Simulation summary

- TaSc₄N₅ [Immm]: DFT (r2SCAN) heat of formation -2.03 eV atom⁻¹
- Ta₂CaO₆ [Pbcn]: hybrid DFT (HSE06) computed E_g 6.03 eV [lab value: Ta2CaO6 (phase not stated): band gap 4.0 eV]
- ZnCd₂Se₂S [Cmc2₁]: r2SCAN+rVV10 D_calc 5.31 g/cm³, decomposition energy ΔE_d (compound minus competing phases) 22 meV/atom, atomisation energy per atom 2.92 eV atom⁻¹
- ScCa₄N₃ [R3̄m]: DFT (r2SCAN) magnetization M 0.00 Bohr magnetons per atom
- Gd₂AsO₂ [Cmce]: DFT (r2SCAN) largest atom-resolved magnetic moment 6.84 μ_B, μ_0M_s 0.00 T, min(E_non-FM) − E_FM -6 meV per magnetic atom
- PmPd5P [P4/mmm]: a learned potential, Reuss's bound at 300 K, on a structure that the potential relaxed and DFT didn't K_R (300 K, MLIP) 150.1 GPa
- IrOs₂B₆ [Cmcm]: DFT (r2SCAN) magnetization M 0.00 Bohr magnetons per atom
- CaNb2O4 [Pbcm], (010) surface: DFT (r2SCAN) valence band maximum below the vacuum level 2.25 eV
- CdCu₂GeTe₂S₂ [C2]: DFT (r2SCAN) D_calc 5.50 g/cm³, decomposition energy ΔE_d (compound minus competing phases) 42 meV/atom, atomisation energy per atom 3.24 eV atom⁻¹
- Si5As2 [C2/m]: DFT (r2SCAN) D_calc 3.10 g/cm³, decomposition energy ΔE_d (compound minus competing phases) 35 meV/atom, atomisation energy per atom 4.19 eV atom⁻¹
- BiTlSe₂ [Fd3̄m]: DFT (r2SCAN) shear modulus μ 23 GPa, modulus of elasticity in tension 58 GPa
- SnNH₃ICl [P1]: rev-vdW-DF2 atomic volume 20.1 Å3/atom